HSE06 gives Mn on Zn's site in wurtzite ZnO (P63mc) (charge +2, spin 3/2, about Cs symmetry, nucleus: Zn with 4 O at 1.93 to 2.13 Å, 3.32 Å from the atom with the most spin, mean of 2 alike) a ⁶⁷Zn quadrupolar coupling constant C_Q of 25.6 MHz, an electric field gradient asymmetry parameter of 0.15, a net unpaired spin inside the atomic Voronoi polyhedron of 0.004 electrons, a s-orbital spin population in the atom's PAW sphere of 0.002 electrons and a site-projected net spin of p character (PAW sphere) of 0.002 electrons.